diamond(111), with one H on each top C atom, after replacing 1.1 H per nm² by Cl, surface area of 0.88 nm² per cell; r2SCAN+rVV10 (remark: from a provisional projection); mean Cl-C ICOHP for added chlorine bonded to 1 C -6.57 eV; ICOBI bond index of the Cl–C bonds, averaged over added Cl with C coordination number 1 0.86